We ran r2SCAN ΔSCF on r2SCAN+rVV10 geometries on a surface Zr atom (bonded to 6 O, and to O of the adsorbate; 1.3 Å below the adsorbate-free surface's top heavy atom) beside reacted H2O2 (split into HO2 (on Zr) and H (on O)) on hydroxyl-covered monoclinic ZrO2(-111) with a bridging OH density of 4.5 × 10¹⁴ cm⁻² (coverage 0.75 per nm²) (remark: its lab check passed, but had no case like this; its calibration, in a metal, may not carry over; other products may be lower; less sure for a transition metal in a compound) and found that its Zr 3d5/2 core-level binding energy (CLBE, from the surface's pre-adsorption vacuum level, aligned to one measured peak) is 186.55 eV.